Crystal  Case  Theory  Remark  Result
amorphous Al$_2$O$_3$ with 7.2 OH/nm²  MoO2Cl2 adsorbed on a full inhibitor layer of bis(dimethylamino)dimethylsilane (bound by SiMe2(NMe2)2 + H* → SiC4H12N* + C2H7N; 1.8 per nm²), less one molecule per cell,, simulation cell cross-section 1.11 nm²  transition-state theory on optB88-vdW//r2SCAN+rVV10  not checked against measurements; one patch of a glass that a learned potential made; the slab has a lower form; with estimated vibrations  molecular desorption activation energy from the local Arrhenius slope at 400 °C 1.36 eV; 250 °C rate constant for desorption as the intact molecule, as log10(k/s⁻¹) 4.6; 400 °C rate constant for desorption as the intact molecule, as log10(k/s⁻¹) 7.6; 550 °C rate constant for desorption as the intact molecule, as log10(k/s⁻¹) 9.4
amorphous SiO$_2$ with 4.1 OH/nm²  tricarbonyl(trimethylenemethane)ruthenium adsorbed on a full inhibitor layer of acetic acid (bound by AcOH + OH* → C2H3O2* + H2O; 3.4 per nm²), simulation cell cross-section 1.45 nm²  transition-state theory on r2SCAN+rVV10  not checked against measurements; one patch of a glass that a learned potential made; the slab has a lower form; with estimated vibrations  molecular desorption activation energy from the local Arrhenius slope at 250 °C 0.50 eV; log10 of the pre-exponential factor for molecular desorption in s⁻¹ at 250 °C 17.6; 150 °C rate constant for desorption as the intact molecule, as log10(k/s⁻¹) 11.6; 250 °C rate constant for desorption as the intact molecule, as log10(k/s⁻¹) 12.8
Ru(0001) surface with a full monolayer of hydrogen adsorbed at fcc sites  butanethiol adsorbed, simulation cell cross-section 1.01 nm²  transition-state theory on rev-vdW-DF2//r2SCAN+rVV10  not checked against measurements  molecular desorption activation energy from the local Arrhenius slope at 250 °C 0.46 eV; 150 °C rate constant for desorption as the intact molecule, as log10(k/s⁻¹) 11.4; 250 °C rate constant for desorption as the intact molecule, as log10(k/s⁻¹) 12.5
clean W(110) surface  pentakis(dimethylamido)tantalum adsorbed on a full inhibitor layer of aniline (bound by aniline → C6H6N* + ½ H2; 2.0 per nm²), less one molecule per cell,, simulation cell cross-section 1.48 nm²  transition-state theory on optB88-vdW//r2SCAN+rVV10  not checked against measurements; with estimated vibrations  molecular desorption activation energy from the local Arrhenius slope at 250 °C 1.21 eV; 150 °C rate constant for desorption as the intact molecule, as log10(k/s⁻¹) 5.2; 250 °C rate constant for desorption as the intact molecule, as log10(k/s⁻¹) 8.0; 350 °C rate constant for desorption as the intact molecule, as log10(k/s⁻¹) 9.8
amorphous HfO$_2$ with 6.7 OH/nm²  ethanethiol adsorbed, simulation cell cross-section 1.19 nm²  transition-state theory on ωB97M-V//r2SCAN+rVV10  not checked against measurements; one patch of a glass that a learned potential made  molecular desorption activation energy from the local Arrhenius slope at 250 °C 0.89 eV; 150 °C rate constant for desorption as the intact molecule, as log10(k/s⁻¹) 6.2; 250 °C rate constant for desorption as the intact molecule, as log10(k/s⁻¹) 8.3; 350 °C rate constant for desorption as the intact molecule, as log10(k/s⁻¹) 9.7; 450 °C rate constant for desorption as the intact molecule, as log10(k/s⁻¹) 10.6
TiN (100), bare  bis(cyclopentadienyl)ruthenium adsorbed on a full inhibitor layer of 3-hexyne (bound by hexyne → C6H9* + ½ H2; 2.8 per nm²), simulation cell cross-section 1.78 nm²  transition-state theory on optB88-vdW//r2SCAN+rVV10  not checked against measurements; its electronic state is in doubt; with estimated vibrations  molecular desorption activation energy from the local Arrhenius slope at 250 °C 0.66 eV; 150 °C rate constant for desorption as the intact molecule, as log10(k/s⁻¹) 8.4; 250 °C rate constant for desorption as the intact molecule, as log10(k/s⁻¹) 9.9; 350 °C rate constant for desorption as the intact molecule, as log10(k/s⁻¹) 10.9
amorphous Si$_3$N$_4$ film surface with NH$_2$ and NH site densities of 4.3 and 4.3 nm⁻², respectively  MoO2Cl2 adsorbed on a full inhibitor layer of butyltrihydroxysilane (bound by Si(nBu)(OH)3 + NH2* → SiC4H11O3* + NH3; 3.4 per nm²), less one molecule per cell,, simulation cell cross-section 1.16 nm²  transition-state theory on ωB97M-V//r2SCAN+rVV10  not checked against measurements; one patch of a glass that a learned potential made; the reference layer relaxed to a lower form; the slab has a lower form; with estimated vibrations  molecular desorption activation energy from the local Arrhenius slope at 400 °C 1.36 eV; 250 °C rate constant for desorption as the intact molecule, as log10(k/s⁻¹) 5.0; 400 °C rate constant for desorption as the intact molecule, as log10(k/s⁻¹) 8.0; 550 °C rate constant for desorption as the intact molecule, as log10(k/s⁻¹) 9.8